Computed values

Calculations on the perovskite modification of GdScO3 (epitaxial (001) film at +2% misfit strain, P21/m symmetry, apc ≤ bpc, single-domain state at 0 K, strain held fixed) with DFT-LDA (remark: not checked against measurements) yield a lowest principal static k-value of 20.7, an intermediate principal static relative permittivity of 27.2 and a maximum static dielectric eigenvalue ε_max of 29.8.
With HSE06 on r2SCAN geometries, we obtain for an O atom (bonded to 2 Ga and 1 Zn; 3.27 Å from the defect) at an O vacancy holding one H (charge +1; as H on metal; the missing O was bonded to 2 In, 1 Ga and 1 Zn; nearest metals In at 2.1 Å, Zn at 2.2 Å, In at 2.2 Å, Ga at 2.4 Å and In at 3.6 Å) in amorphous multicomponent oxide with In, Ga and Zn cations in a mole ratio of 10:1:1 (remark: such values missed their lab check; a learned potential made the glass) an oxygen-17 quadrupolar coupling C_Q of 4.56 MHz.
With LAK, we obtain for Ti3Rh5 (Pbam, no. 55) (r2SCAN-relaxed structure, c < a < b) a ρ₀λ product along a (constant mean free path approximation) of 23.5 ×10⁻¹⁶ Ω m², a resistivity–mean free path product for transport along b, constant-λ approximation of 15.6 ×10⁻¹⁶ Ω m², a ρ₀λ product along c (constant mean free path approximation) of 18.5 ×10⁻¹⁶ Ω m² and a resistivity-mean free path product ρλ in the constant-λ approximation (from the orientationally averaged conductivity) of 18.6 ×10⁻¹⁶ Ω m².
With r2SCAN+rVV10//rev-vdW-DF2, we obtain for CCHCHCHCC on the mixed aluminum/scandium-terminated Al3Sc (111) surface (remark: the same calculation in rev-vdW-DF2 missed its lab check) a formation energy relative to CH4(g) and H2(g) of 8.92 eV.